DFT results

Within r²SCAN, NaEu₂S₃ (space group No. 71) is found to have a magnetic moment of 2.17 μB/atom. HfMoN2 (space group P63/mmc) was studied in HSE06, where its magnetic moment equals 0.25 μB/atom. Within r²SCANh, Mg₂Zr₃O₈ (space group No. 186) is found to have a magnetic moment of 0.00 μB/atom. Within r²SCAN, Th₃IrSe₂ (space group No. 71) is found to have a magnetic moment of 0.00 μB/atom. Within r²SCAN, Cu₃TaTe₂S₂ (space group No. 35) is found to have a magnetic moment of 0.00 μB/atom. Within r²SCAN, Y₄NiS₃ (space group No. 221) (remark: the magnetic order is undecided) is found to have a magnetic moment of 0.16 μB/atom. Within r²SCAN, Ti₆C₃O₂ (space group No. 12) is found to have a magnetic moment of 0.00 μB/atom. SrGa2As2O7 (space group R32) was studied in HSE06, where its magnetic moment equals 0.00 μB/atom. Within r²SCAN, Hf₄ZrN₆ (space group No. 12) is found to have a magnetic moment of 0.00 μB/atom. Within HSE06, NaBaSbSe₃ (space group No. 14) is found to have a magnetic moment of 0.00 μB/atom. potassium tetraselenoantimonate (space group No. 161) was studied in HSEsol, where its magnetic moment equals 0.00 μB/atom. Within r²SCAN, LaAg₄Si₂ (space group No. 65) is found to have a magnetic moment of 0.00 μB/atom. La₂Te₅ (space group No. 63) was studied in r²SCAN+rVV10, where its magnetic moment equals 0.00 μB/atom. Within r²SCAN, TaMn3Ni12 (space group P4/mmm) (remark: the magnetic order is undecided) is found to have a magnetic moment of 1.02 μB/atom. Within r²SCAN, Y₂AsO (space group No. 59) is found to have a magnetic moment of 0.00 μB/atom. Within r²SCAN+rVV10, Mg2Hg (space group Pnma) is found to have a magnetic moment of 0.00 μB/atom. ZnNiSi₂O₆ (space group No. 15) was studied in r²SCAN+U, where its magnetic moment equals 0.00 μB/atom. BaZn₂Ge₂ (space group No. 139) was studied in r²SCAN, where its magnetic moment equals 0.00 μB/atom. Within r²SCAN+U, CuV(PO₄)₂ (space group No. 2) is found to have a magnetic moment of 0.00 μB/atom. Nb₃S₂ (space group No. 139) was studied in vdW-DF-cx, where its magnetic moment equals 0.00 μB/atom. Ti₃Sn (space group No. 223) was studied in r²SCAN, where its magnetic moment equals 0.89 μB/atom. Within r²SCAN+U, Li₂Al₂CrSbO₈ (space group No. 8) is found to have a magnetic moment of 0.00 μB/atom. Within r²SCAN+U, rutile iron difluoride is found to have a magnetic moment of 0.00 μB/atom. In the lab, FeF2 (amorphous) shows a saturation moment per atom of 1.3 μB (film, approximate; saturated at high field, below 21 K, magnetization). Na₂CdSiO₄ (space group No. 121) was studied in r²SCAN, where its magnetic moment equals 0.00 μB/atom.